PET-MAD-S 1.6 (machine-learned potential) gives the (001) facet of rock salt BaS (19.3 Å film) a surface energy σ of 0.38 J m⁻².
PET-OMAD-S (machine-learned potential) predicts that the (010) facet of Te2GeO6 (P21/c, monoclinic) (10.3 Å film) has a surface energy σ of 0.55 J m⁻².
In the lab, TiO2 (rutile, P42/mnm) shows a mean surface energy of 2.2 J/m² (calorimetry). LDA gives the (100) surface of TiO2(B) (C2/m) (5.8 Å film) a surface energy σ of 0.64 J m⁻².
LDA gives the (010) facet of Fe2CoNi (Cm, monoclinic) (6.3 Å film) (remark: doubtful: it includes the strain energy of another functional's geometry) a surface energy σ of 3.21 J m⁻².
GGA-PBE predicts that the (010) facet of Pt2Mo-type VNi2 (5.3 Å film) has a surface energy σ of 2.83 J m⁻².
r2SCAN+D3(BJ) predicts that the (0001) facet of hcp Cs (13.2 Å film) (remark: doubtful: it includes the strain energy of another functional's geometry) has a surface energy σ of 0.07 J m⁻².
GGA-PBE gives the (0001) facet of Sn3Bi2 (P-3m1, trigonal) (21.0 Å film) a surface energy σ of 0.21 J m⁻².
GGA-PBE gives the (11-20) facet of TiCu (P-6m2, hexagonal) (6.8 Å film) a surface energy σ of 1.58 J m⁻².
r2SCAN+D3(BJ) predicts that the (110) facet of rock salt LiI (17.0 Å film) (remark: doubtful: it includes the strain energy of another functional's geometry) has a surface energy σ of 0.32 J m⁻².
PET-OMAD-S (machine-learned potential) gives the (110) facet of WGeSi (I4mm, tetragonal) (6.9 Å film) a surface energy σ of 1.97 J m⁻².
PET-OMat-S (machine-learned potential) predicts that the (11-20) facet of Al2PAs (R3m, rhombohedral) (5.9 Å film) has a surface energy σ of 0.82 J m⁻².
PBE+D3(BJ) predicts that the (11-20) surface of GaAlO3 (R3c) (7.3 Å film) (remark: doubtful: it includes the strain energy of another functional's geometry) has a surface energy σ of 2.12 J m⁻².